Computed values

## Ti3Pt2NiSi3 (Imm2), neutral Ti-on-Pt antisite, 36-atom cell, from the pure elements
PBEsol results
defect formation enthalpy ΔHf: 5.0 eV

## Cs2AgCuBr5Cl (I4mm)
SevenNet-l3i5 (machine-learned potential) results
polycrystalline transverse sound velocity: 1.190 km/s
Debye temperature from elastic wave velocities: 123.1 K

## Hf2Pd3Ag(1 1 0) slab (P4mm, tetragonal), 7.3 Å slab
HSE06 results
remark: doubtful: it includes the strain energy of another functional's geometry
surface energy: 1.6 J/m2

## Cu9Zn2Ge (P4/mmm, tetragonal)
SG4 results
density of states within about 0.4 eV of the Fermi energy: 0.293 states/eV per atom

## PtCoO2 (R-3m, rhombohedral), W-on-Pt substitution, 1-in-7 replacement
vdW-DF-cx results
remark: doubtful: differences from other cells or methods may come from unequal k-meshes, smearings or other settings
maximum atom-resolved spin moment: 0.714 Bohr magnetons

## Ba8Pd3Cu (R-3m), neutral Pd interstitial, 24-atom cell
r2SCAN+D3(BJ)-ATM+SOC results
density of states within about 0.4 eV of the Fermi energy: 0.670 states/eV per atom

## V12Cr2FeRu (I4/mmm, tetragonal)
r²SCAN results
density ρ: 7.144 g/cc
nearest-neighbor distance averaged over all atoms: 2.526 angstrom
length of lattice vector a: 5.870 angstrom
cell parameter along the c axis: 11.77 angstrom
mean nearest-neighbour (NN) distance of ruthenium for a coordination number of 8: 2.568 angstrom
mean nearest-neighbour (NN) distance of iron for a coordination number of 8: 2.529 angstrom

## GeSi7C2 (Cm)
vdW-DF-cx results
density of states within about 0.4 eV of the Fermi energy: 0.093 states/eV per atom